DFT results

Si: silicon with 2 C, 1 N and 1 H added, and 1 Si removed, structure 0039e0 | PBEsol | energy relative to the initial configuration -3.94 eV
HfO2: monoclinic HfO2 with 2 C and 2 F added, and 2 O removed, structure be8ce1 | PBEsol | energy relative to the initial configuration -1.21 eV